Computed values

gaseous Sr(OiPr)2 / PBE0-D3(BJ) / d(Sr-O), centre to ligand: 2.152 angstrom / partial charge on the central Sr from IAO population analysis: 1.92 e / QTAIM charge on the central Sr: 1.64 e
gaseous Sr(OH)2, name: dihydroxostrontium / ωB97X-D3(BJ) / r(Sr-O) (center to ligand): 2.177 angstrom / O–Sr–O angle: 145 deg
gaseous Sr(OH)2⁻, doublet, anion of: dihydroxostrontium / ωB97X-D3(BJ) / r(Sr-O) (center to ligand): 2.216 angstrom / O–Sr–O angle: 122 deg